formula, space group, case, method, atomic volume [Å³/atom]
ordered In₀.₅Ga₀.₅S, P6₃mc, "biaxial ε_∥ = +3%, (0001) plane", PBE+D3(BJ), 24.8
PtTiS₂Se₂, P2/m, -, PBE+D3(BJ), 19.7
Zr₅Te₂Se₂, C2/m, -, DFT-PBE, 23.8
SnZrSrBaO₆, P4₂/mmc, -, DFT-PBEsol, 14.0